formula, symmetry, system, functional, remark, result
(2 0 -1)-oriented monoclinic MnIr2 surface, "Cm, monoclinic", -, RPBE, -, energy of hydrogen adsorption with the revised Perdew–Burke–Ernzerhof (RPBE) functional -0.64 eV; energy of sulfur adsorption with the revised Perdew–Burke–Ernzerhof (RPBE) functional -1.924 eV; ΔE_H* − ΔE_S* (RPBE) 1.29 eV
monoclinic GeO2 (germania), "C2/m, monoclinic", -, r2SCAN+U, -, total magnetic moment per atom 0.00 μB/atom
hexagonal Sc3SiN2, "P63/mmc, hexagonal", -, r2SCAN, -, bulk modulus B 153 GPa
hexagonal Ti3Zn, "P63/mmc, hexagonal", -, r2SCAN, -, ρ 5.35 g/cm³; decomposition energy (negative if stable) 39 meV per atom; E_coh per atom 3.98 eV/atom; DOS(E_F) 0.57 per eV per atom
Cd3ZnS4, Pmn21, (010) surface, r2SCAN, "on (010), nearest to Cd and S", "dissociative adsorption barrier of gas-phase H2 (r2SCAN) 0.836 eV; E_a(H2* dissociation, r2SCAN) 0.91 eV; H2 dissociation TS energy (r2SCAN) 0.84 eV; E_ads(dissociated H2, adjacent fragments, r2SCAN) 0.48 eV"
Hf3Pd3Al2, Cmcm, (021) surface, r2SCAN, -, surface energy σ 1.78 J m⁻²
tetragonal Ba2InO3Br, "P4/nmm, tetragonal", -, r2SCAN, -, heat of formation -2.49 eV/atom
AgCuHgGeS4, I-4, -, r2SCAN, -, heat of formation -0.33 eV/atom